{"formula": "substrate-free cubic CeO₂ film (Fm-3m fluorite phase, (110) orientation, 8 cation layers)", "case": "double-sided H₂O adsorption, 1 per side per 42 Å² cell", "xc": "r2SCAN on r2SCAN+rVV10 geometries", "remark": "not checked against measurements", "energy relative to the bulk cubic (fluorite, Fm-3m) phase and free H2O at 0 K [meV per cation]": 263.5}